According to rev-vdW-DF2//r2SCAN+rVV10, the etch step (*Si)2(*SiI)SiI + I2(g) → (*Si)(*SiI)SiI2 + *SiI (I2 breaking the Si-Si back bond) on I/Si(100)-(2×1) with I-Si-Si-I dimers (lateral cell size: 1.18 nm²) (remark: r2SCAN+rVV10 missed its lab check on barriers; a higher saddle may lie on the way; a lower path may exist; includes the strain of a crowded layer) has an energy barrier from the adsorbed reactants to the transition state of 2.49 eV, a ΔETS vs. isolated reactants of 2.14 eV and a backward barrier from a reaction intermediate of 0.47 eV. According to HSE06-D3(BJ)//r2SCAN+rVV10 with a ωB97M-V cluster correction, the etch step (*O)SiF3 + MeOH(g) → *OH + SiF3(OCH3)(g) (MeOH breaking the last Si-O back bond; once the site has reacted with 1 HF) on (0001)-oriented α-quartz (SiO2) with 9.7 × 10¹⁴ geminal surface hydroxyls per cm² (lateral cell size: 1.44 nm²) (remark: r2SCAN+rVV10 missed its lab check on barriers) has an energy barrier from the adsorbed reactants to the transition state of 1.34 eV, a ΔETS vs. isolated reactants of 0.68 eV, a backward barrier from the surface-bound products of 0.69 eV and an overall activation energy (maximum energy rise from any state to any later state, desorption included) of 1.34 eV.